Simulation summary

compound; system; theory; remark; result
In-Ga-Zn oxide (amorphous, 1:1:2 metal atomic ratio); "Zn atom (neighbours O at 1.98, 1.99 and 2.00 Å; H at 1.60 Å; nearest metal Zn at 2.77 Å; 1.6 Å from the defect) at an O vacancy holding two H (charge 0; as two H on metals; the missing O was bonded to 1 Ga and 2 Zn; nearest metals Ga at 1.9 Å, Zn at 1.9 Å, Zn at 2.1 Å, Zn at 3.1 Å and Ga at 3.3 Å)"; DFT-r2SCAN; "such values missed their lab check; a learned potential made the glass; the sign means little, as η is near 1"; "C_Q(⁶⁷Zn) -16.6 MHz; quadrupole asymmetry parameter η 0.91"
gallium zinc oxide (amorphous, 1 Ga per 5 Zn); "Zn atom (bonded to 4 O; 3.03 Å from the defect) at interstitial H (charge +1; as a hydroxyl; nearest metals Zn at 2.5 Å, Zn at 2.5 Å, Zn at 2.6 Å, Zn at 2.8 Å and Zn at 2.9 Å)"; HSE06 on r²SCAN geometries; "such values missed their lab check; a learned potential made the glass; includes a lasting rearrangement of the glass"; C_Q(⁶⁷Zn) 27.5 MHz
amorphous In-Ga-Zn oxide (In:Ga:Zn = 1:3:6); "Zn atom (with a share of the trapped electrons; neighbours O at 1.97, 2.08 and 2.12 Å; nearest metal In at 2.59 Å; 4.32 Å from the defect) at interstitial H (charge -1; as a hydroxyl; nearest metals Zn at 2.4 Å, Zn at 2.4 Å, Ga at 2.6 Å, In at 2.7 Å and Ga at 3.0 Å)"; LAK on r²SCAN geometries; "such values missed their lab check; a learned potential made the glass; metals trap two of the electrons, and in HSE06 such forms are almost never as stable as charge +1; includes a lasting rearrangement of the glass"; "C_Q(⁶⁷Zn) 25.4 MHz; quadrupole asymmetry parameter η 0.54"
gallium zinc oxide (amorphous, 1 Ga per 1 Zn); "Zn atom (bonded to 4 O; 3.77 Å from the defect) at an O vacancy (charge +2; the missing O was bonded to 2 Ga and 2 Zn; nearest metals Ga at 1.9 Å, Zn at 2.2 Å, Zn at 2.3 Å, Ga at 3.3 Å and Zn at 3.6 Å)"; HSE06 on r²SCAN geometries; "such values missed their lab check; a learned potential made the glass; includes a lasting rearrangement of the glass"; C_Q(⁶⁷Zn) -30.6 MHz
indium zinc oxide (amorphous, 1 In per 5 Zn); "Zn atom (bonded to 5 O; to 4 O without the defect; 2.73 Å from the defect) at interstitial H (charge +1; as a hydroxyl; nearest metals Zn at 2.4 Å, Zn at 2.5 Å, Zn at 2.5 Å, Zn at 2.6 Å and Zn at 2.6 Å)"; DFT-r2SCAN; "such values missed their lab check; a learned potential made the glass; includes a lasting rearrangement of the glass"; "C_Q(⁶⁷Zn) 15.8 MHz; quadrupole asymmetry parameter η 0.43"
indium zinc oxide (amorphous, 1 In per 3 Zn); "Zn atom (bonded to 5 O; 3.10 Å from the defect) at an O vacancy holding one H (charge -1; as H on metal; the missing O was bonded to 1 In and 3 Zn; nearest metals Zn at 1.9 Å, Zn at 2.0 Å, Zn at 2.1 Å, In at 2.2 Å and Zn at 3.1 Å)"; HSE06 on r²SCAN geometries; "such values missed their lab check; a learned potential made the glass; it may ionize in a larger cell; metals trap two of the electrons, and in HSE06 such forms are almost never as stable as charge +1"; C_Q(⁶⁷Zn) -29.8 MHz
indium zinc oxide (amorphous, 1 In per 2 Zn); "Zn atom (bonded to 4 O; 3.77 Å from the defect) at interstitial H (charge -1; as a hydroxyl; nearest metals Zn at 2.2 Å, Zn at 2.2 Å, Zn at 2.6 Å, In at 2.7 Å and In at 2.9 Å)"; DFT-r2SCAN; "such values missed their lab check; a learned potential made the glass; it may ionize in a larger cell; metals trap two of the electrons, and in HSE06 such forms are almost never as stable as charge +1"; "C_Q(⁶⁷Zn) 12.0 MHz; quadrupole asymmetry parameter η 0.24"
gallium zinc oxide (amorphous, 2 Ga per 1 Zn); "Zn atom (bonded to 4 O; 3.32 Å from the defect) at interstitial H (charge +1; as a hydroxyl; nearest metals Ga at 2.3 Å, Zn at 2.6 Å, Zn at 2.6 Å, Ga at 3.0 Å and Zn at 3.3 Å)"; LAK on r²SCAN geometries; "such values missed their lab check; a learned potential made the glass; the sign means little, as η is near 1"; C_Q(⁶⁷Zn) 10.7 MHz